{"formula": "PbCsClBr₂", "sg": "P4/mmm, #123", "xc": "PET-OMAD-S (machine-learned potential)", "remark": "without LO-TO splitting", "highest zone-center phonon frequency [cm⁻¹]": 132}
{"formula": "rutile (TiO₂)", "case": "+3% biaxial strain in the (100) plane, other dimensions held", "xc": "LDA", "remark": "without LO-TO splitting", "highest zone-center phonon frequency [cm⁻¹]": 752, "lab value": "unstrained TiO2 (rutile, P42/mnm): highest zone-centre phonon = 826 cm⁻¹ (B2g, highest Raman-active mode)"}